harmonic transition-state theory on rev-vdW-DF2 predicts that the elementary step Ta(NH2)F3* → Ta(NH2)F2* + F* on the N-terminated (10-11) surface of ε-phase TaN (remark: this method missed its lab check on barriers) has a log10 of the forward rate coefficient in s⁻¹ at 200 °C of 7.0, a log10 of the forward rate coefficient in s⁻¹ at 300 °C of 8.2, a log10 of the forward rate coefficient in s⁻¹ at 400 °C of 9.0 and a log10 of the reverse reaction rate per site in s⁻¹ at unit coverages and 300 °C of 2.9. harmonic transition-state theory on rev-vdW-DF2 predicts that the reaction CH3CHC(C)O* + O* → CH2CHC(C)O* + OH* on the Ru(10-15) surface (remark: this method missed its lab check on barriers) has a common logarithm of the rate constant of the forward reaction in s⁻¹ per site, at 200 °C and unit coverages of -3.6, a common logarithm of the rate constant of the forward reaction in s⁻¹ per site, at 300 °C and unit coverages of -0.8, a common logarithm of the rate constant of the forward reaction in s⁻¹ per site, at 400 °C and unit coverages of 1.1 and a log10 of the reverse reaction rate per site in s⁻¹ at unit coverages and 300 °C of 0.2. harmonic transition-state theory on r²SCAN+rVV10//rev-vdW-DF2 predicts that the dissociation of adsorbed Ta(CH3O)3 into adsorbed Ta(CH3O)2 and CH3O on the Al-terminated Al3Ta(110) surface (remark: the same calculation in rev-vdW-DF2 missed its lab check on barriers) has a log10 of the forward rate coefficient in s⁻¹ at 200 °C of 4.3, a log10 of the forward rate coefficient in s⁻¹ at 300 °C of 5.9, a log10 of the forward rate coefficient in s⁻¹ at 400 °C of 7.0 and a log10 of the reverse reaction rate per site in s⁻¹ at unit coverages and 300 °C of 8.4. harmonic transition-state theory on optB88-vdW//rev-vdW-DF2 gives the elementary step *SiH → *H + *Si on Ir(111) (remark: the same calculation in rev-vdW-DF2 missed its lab check on barriers; the saddle is mainly another motion than the bond's breaking) a log10 of the forward rate coefficient in s⁻¹ at 200 °C of 5.9, a log10 of the forward rate coefficient in s⁻¹ at 300 °C of 7.1, a log10 of the forward rate coefficient in s⁻¹ at 400 °C of 8.0 and a log10 of the reverse reaction rate per site in s⁻¹ at unit coverages and 300 °C of 7.0. harmonic transition-state theory on optB88-vdW//rev-vdW-DF2 predicts that the splitting of surface-bound MoO2(NH)Br into surface-bound MoO2(NH) and one bromine adatom on the (001) face of beta-Mo2N terminated by molybdenum and nitrogen (remark: the same calculation in rev-vdW-DF2 missed its lab check on barriers; the program warned about an electronic state) has a log10 of the forward rate coefficient in s⁻¹ at 200 °C of 12.1, a log10 of the forward rate coefficient in s⁻¹ at 300 °C of 12.2, a log10 of the forward rate coefficient in s⁻¹ at 400 °C of 12.3 and a log10 of the reverse reaction rate per site in s⁻¹ at unit coverages and 300 °C of 10.7. harmonic transition-state theory on RPBE//rev-vdW-DF2 gives the decomposition of chemisorbed or physisorbed CoH(PF3) to surface-bound Co(PF3) and H on Al/Co-terminated CoAl(110) (remark: a ligand is bound by another atom than usual; the program warned about an electronic state) a log10 of the forward rate coefficient in s⁻¹ at 200 °C of 13.0, a log10 of the forward rate coefficient in s⁻¹ at 300 °C of 13.1 and a log10 of the forward rate coefficient in s⁻¹ at 400 °C of 13.1. harmonic transition-state theory on r²SCAN+rVV10//rev-vdW-DF2 gives the reaction iPr-amd* + O* → CH3CH(CH3)NC(CH3)NC(CH3)CH3* + OH* on Cu(111) (iPr-amd: N,N'-diisopropylacetamidinate) (remark: the same calculation in rev-vdW-DF2 missed its lab check on barriers) a common logarithm of the rate constant of the forward reaction in s⁻¹ per site, at 200 °C and unit coverages of 3.6, a common logarithm of the rate constant of the forward reaction in s⁻¹ per site, at 300 °C and unit coverages of 5.2, a common logarithm of the rate constant of the forward reaction in s⁻¹ per site, at 400 °C and unit coverages of 6.4 and a log10 of the reverse reaction rate per site in s⁻¹ at unit coverages and 300 °C of 4.6. harmonic transition-state theory on r²SCAN+rVV10//rev-vdW-DF2 predicts that SiH2F(a) → SiHF(a) + H(a) on the Si-terminated (10-12) face of NbSi2 (remark: the same calculation in rev-vdW-DF2 missed its lab check on barriers; further bonds break past the saddle) has a log10 of the forward rate coefficient in s⁻¹ at 200 °C of 12.4, a log10 of the forward rate coefficient in s⁻¹ at 300 °C of 12.5 and a log10 of the forward rate coefficient in s⁻¹ at 400 °C of 12.6.